First-principles data

crystal	symmetry	case	method	remark	result	experiment
ZrTiSeS5	Pm	sheet, 2 layers	LDA	doubtful	electron affinity 5.72 eV	-
CoCrSi2 (cobalt chromium silicide)	P21	(100) slab, 4.6 Å film	PBE	-	mean distance to the nearest neighbour 2.266 Å; distance between the film's outermost nuclei 3.596 Å; shortest distance between two atoms 2.207 Å	-
Ga3SeS2	-	2D sheet	LDA	-	ionization potential 5.88 eV	-
HfTiN (hafnium titanium nitride)	Cmmm	-	PBEsol	-	density of states within about 0.2 eV of the Fermi level 0.461 states/eV per atom	-
MgCd2Zn3O6 (magnesium cadmium zinc oxide)	Pm	-	PBE	-	mean distance from Mg to its 6 nearest neighbours 2.235 Å; mean distance from Cd to its 6 nearest neighbours 2.341 Å	-
Ni2GeSi(100) surface	P21	9.3 Å film	revPBE	-	work function 4.34 eV	-
alpha-PbO2-type GeO2(100) surface	-	8.8 Å film	revPBE	doubtful: it includes the strain energy of another functional's geometry	surface energy 1.17 J/m²	-
ReRuB4 (rhenium ruthenium boride)	P-6m2	point defect V_Re^0, 24-atom cell, from the pure elements	r2SCAN+rVV10	doubtful: it includes the strain energy of another functional's geometry	formation energy 6.16 eV	-
HfZrO4 (hafnium zirconium oxide)	Cmmm	-	SevenNet-0 (machine-learned potential)	-	formation energy -3.45 eV per atom	-
Al4Sb2AsBi	I-42m	-	HSE06@PBE	-	calculated band gap 1.26 eV	-
AgAu3As4O12	C2	-	PBE+D4	doubtful: it includes the strain energy of another functional's geometry	energy of mixing from AgAsO3 and AuAsO3 in the C2/c structure 16.13 meV/atom	-
HfZrN2	P4/mmm	-	LDA	-	density of states within about 0.4 eV of the Fermi level 0.317 states/eV per atom; shear modulus (Hill average) 174.0 GPa; Young's modulus (Hill average) 435.6 GPa; Poisson's ratio (Hill average) 0.252; longitudinal speed of sound in a polycrystal 6.955 km/s; transverse speed of sound in a polycrystal 4.005 km/s	-
alpha-TeO2	P41212	point defect V_O^0, 24-atom cell, O-rich	PBE	doubtful: it includes the strain energy of another functional's geometry	formation energy 2.47 eV	-
CoCu	P-6m2	(11-20) surface, 7.4 Å film	PBEsol	-	work function 4.52 eV	-
CoNiGeSi(100) surface	P21	4.6 Å film	PBE	-	mean distance to the nearest neighbour 2.359 Å; distance between the film's outermost nuclei 3.138 Å; shortest distance between two atoms 2.300 Å	-
TaSnS4 (tantalum tin sulfide)	P2/m	-	LDA	-	formation energy -0.80 eV per atom	-
BaTiNi2Sb2	R3m	-	MACE-MPA-0 (machine-learned potential)	-	lowest optical phonon at the zone centre (negative if imaginary) 69.21 cm⁻¹	-
Zn5S3SeTe	Imm2	-	HSEsol	-	calculated smallest direct gap 2.068 eV	-
Ta3CN2(010) surface	Amm2	4.5 Å film	PET-MAD-S 1.6 (machine-learned potential)	-	surface energy 3.49 J/m²	-
rock-salt NbC(001) surface	-	13.5 Å film	MACE-MPA-0 (machine-learned potential)	-	surface energy 1.56 J/m²	NbC (Fm-3m): mean surface energy 2.35 J/m²
Mg3ZnO4 (magnesium zinc oxide)	R-3m	point defect V_Mg^0 (site 2 of 2), 32-atom cell, from the pure elements	WC	doubtful: it includes the strain energy of another functional's geometry	formation energy 8.58 eV	-
Tl3Al3Se5Te	Cm	-	r2SCAN+D3(BJ)	-	mean electron effective mass 0.16 electron masses	-
MoFeP (molybdenum iron phosphide)	Pnma	-	MACE-MPA-0 (machine-learned potential)	-	volume 12.0 Å³ per atom	-
Sn3ZnO4 (tin zinc oxide)	Pmm2	2D sheet, 2 layers	r2SCAN+D3(BJ)	-	hole mass (harmonic mean over directions) 0.666 m_e	-